Computed values

monoclinic TaNb3W4Mo4 (Cm) (-3% uniaxial strain along [100]) was studied in GGA-PBE, where its E_strain equals 13.14 meV atom⁻¹ and its uniaxial stress (+ tensile, − compressive) equals -8.537 GPa. Within GFN1-xTB (tight binding), monoclinic ordered Hf0.25Ti0.75O2 (C2/m) (+3% uniaxial strain along [010], other dimensions held) is found to have an average electron effective mass of 1.34 mₑ. trigonal Ga2AlP3 (P3m1) (+1% biaxial strain in the (0001) plane) was studied in GGA-PBEsol, where its out-of-plane strain ε⊥ for the (0001) orientation equals -0.476 %. tetragonal Ba2TiNbO6 (P4/mmm) (on the lattice of Ba2HfNbO6) was studied in AM05, where its mean density of states in a window of roughly ±0.2 eV centred on EF equals 0.222 states/eV per atom. Within LDA, Cd3HgTe4 (P-43m) (+2% biaxial strain in the (001) plane, other dimensions held) is found to have an E_strain of 7.692 meV atom⁻¹ and a mean biaxial stress (tension positive) of 1.818 GPa. Within r²SCAN, trigonal Cu2InGaO4 (P-3m1) is found to have a bulk modulus B of 152 GPa. orthorhombic BaPbHf2O6 (Pmm2) was studied in SevenNet-l3i5 (machine-learned potential), where its formation enthalpy equals -3.0 eV per atom. A 2D slab of PtS2 was studied in GGA-PBEsol, where its average electron effective mass equals 0.38 mₑ. Within GGA-PBEsol, Mn6ZnGeC2 (P4/mmm) is found to have a magnetic moment per atom of 0.8 μB/atom. Within GGA-PBE, monoclinic InGa2Al2As5 (Cm) is found to have a lattice parameter a of 13.66 angstrom, a lattice constant b of 4.123 angstrom, a cell parameter along the c axis of 10.11 angstrom, a calculated density of 4.574 g/cc, an average nearest-neighbor distance of 2.500 angstrom and a conventional unit-cell parameter β of 119.4 degrees. tetragonal ordered ZnS0.8Se0.2 (I-4m2) (-2.4% biaxial strain in the (001) plane) was studied in GGA-PBEsol, where its directionally averaged hole effective mass (harmonic mean) equals 0.344 mₑ, its E_strain equals 7.116 meV atom⁻¹ and its mean biaxial stress (tension positive) equals -2.318 GPa. cubic LiPt7 (Fm-3m) was studied in GFN1-xTB (tight binding), where its G_Hill equals 24.81 GPa, its Hill Young's modulus EH equals 71.10 GPa, its c11 equals 212.7 GPa, its c12 equals 158.7 GPa, its c44 equals 23.46 GPa and its VRH Poisson's ratio equals 0.433.